With LDA, we obtain for vacancy-compensated Gd-doped Pca2₁ ZrO₂, Gd on 6.25% of cation sites and vacancies on 1.56% of O sites ((111) thin film, in-plane biaxial strain 0%, one Zr₃₀Gd₂O₆₃ quasirandom supercell, homogeneous ferroelectric switching along the Pbcm path in which O²⁻ penetrates the cation planes) (remark: the same calculation in r2SCAN+rVV10 missed its lab check; real films switch at far lower fields) an Ec (intrinsic, max. path slope, forward) of 16.5 MV/cm and a backward-switching intrinsic Ec, from the steepest gradient of the energy–polarization path of 15.4 MV/cm. With scalar-relativistic r2SCAN, we obtain for a free pair of neutral beryllium and sodium atoms (lowest electronic state identified) a splitting between the two lowest-energy electron configurations found (R = 0.25 Å) of 0.95 eV, a splitting between the two lowest-energy electron configurations found (R = 0.3 Å) of 0.97 eV, a splitting between the two lowest-energy electron configurations found (R = 0.35 Å) of 0.54 eV, a splitting between the two lowest-energy electron configurations found (R = 0.4 Å) of 0.75 eV, a splitting between the two lowest-energy electron configurations found (R = 0.45 Å) of 0.61 eV and a splitting between the two lowest-energy electron configurations found (R = 0.5 Å) of 0.48 eV. With r2SCAN, we obtain for Si dangling bond back-bonded to two Si and one O near the HfO₂/Si(001) interface (0.4 Å into the Si from interface 1, the upper (001) face of Si against HfO2, total charge 0, reaction: Si• + H2O → Si-OH + H) (remark: one path at one site in one model; the released atom ends up bonded, not free; not checked against measurements) a ΔEIS vs. DB⁰ + H₂O(g) of -0.38 eV, an energy of the transition state with respect to the neutral dangling bond plus free H₂O of 0.93 eV and an EFS − E(DB⁰) − E(H₂O, gas) of -0.72 eV. With r2SCAN, we obtain for the O atom (of those within 4 Å) whose 1s level changes most at an O vacancy (charge 0) in Ga-Zn-O in the amorphous phase (Ga:Zn at. ratio 1:2) (remark: such values missed their lab check; a learned potential made the glass; some sites include a lasting rearrangement of the glass) an absolute value of C_Q(¹⁷O), averaged over 7 sites of 3.92 MHz, a minimum magnitude of the ¹⁷O quadrupolar coupling constant C_Q over 7 sites of 2.65 MHz, a largest absolute ¹⁷O quadrupole coupling constant C_Q among 7 sites of 5.68 MHz and a variability (1 SD) in the magnitude of the ¹⁷O QCC (C_Q) across 7 sites of 1.05 MHz. Calculations on Hf replacing Te in paratellurite (tellurium(IV) oxide) with DD-RSH-CAM (remark: this charge state isn't settled) yield a nearest-neighbour Hf–O distance, charge state +3 of 2.06 angstrom, a Hf displacement from the ideal lattice site, charge state +3 of 0.94 angstrom, a nearest-neighbour Hf–O distance, charge state 0 of 1.91 angstrom, a Hf displacement from the ideal lattice site, charge state 0 of 0.01 angstrom, a nearest-neighbour Hf–O distance, charge state -2 of 1.98 angstrom and a Hf displacement from the ideal lattice site, charge state -2 of 0.20 angstrom. Calculations on Mo(C₆H₆)₂ on the (321) surface of molybdenum with r2SCAN+rVV10//rev-vdW-DF2 (remark: the same calculation in rev-vdW-DF2 missed its lab check on binding energies) yield a harmonic-oscillator adsorption free energy at 10 Pa, 200 °C of -4.25 eV, a harmonic-oscillator adsorption free energy at 10 Pa, 300 °C of -3.99 eV and a harmonic-oscillator adsorption free energy at 10 Pa, 400 °C of -3.73 eV. With HISS, we obtain for a Si dangling bond back-bonded to three Si atoms near the SiO₂/Si(001) interface (model 3) (Si side of interface 2, d = 0.9 Å) (remark: one site in one model; the same calculation in HSE06 failed its lab check) a trap energy ET − EV for the 0/-1 transition, referenced to the Si valence band of 1.28 eV. Calculations on a C atom (bonded to 3 H and C; one of 2 alike) of gaseous 2,3-dimethyl-1,3-butadiene (dmbd) (molecule in vacuo) with RPBE ΔSCF on r2SCAN+rVV10 geometries yield a C 1s binding energy (referenced to the vacuum level, calibrated to one measured line) of 290.56 eV and a C 1s core-level shift with respect to C bound to 4 H atoms in gaseous CH₄ of -0.28 eV. With ωB97X-D3(BJ), we obtain for gaseous CuCl⁺ (doublet, cation of: copper monochloride) an internuclear separation R(Cu–Cl) of 2.102 angstrom. With HSE06 on r2SCAN geometries, we obtain for an O atom (bonded to 2 Ga and 1 Zn; 3.35 Å from the defect) at an O vacancy (charge +2; the missing O was bonded to 1 In, 1 Ga and 1 Zn; nearest metals Zn at 2.4 Å, In at 2.9 Å, Ga at 3.2 Å, Ga at 3.3 Å and Ga at 3.4 Å) in amorphous In-Ga-Zn-O (In:Ga:Zn = 1:3:2) (remark: such values missed their lab check; a learned potential made the glass) a nuclear quadrupole coupling constant C_Q of ¹⁷O of 6.75 MHz. With r2SCAN+rVV10, we obtain for a substrate-free HfO₂ film 5 cation layers thick, cut parallel to the (111) plane of the non-polar Pbcn crystal (hkl for a 4.9 × 5.7 × 5.2 Å cell, ε_biax = +3%, bare) (remark: the same calculation in HSE06 missed its lab check; the k-mesh can miss a band edge) an IE from the bulk valence band edge (two-face mean) of 7.60 eV. With r2SCAN+rVV10, we obtain for W(NtBu)2(NMe2)2 adsorbed on Si(100)-(2×1), with one OH and one H on each dimer, and every OH on the same side of the row (molecular adsorption, coverage 0.42 nm⁻²) an adsorbate net charge from Bader analysis of 0.08 e and an adsorption-induced change in vacuum level, ΔE_vac of -0.36 eV.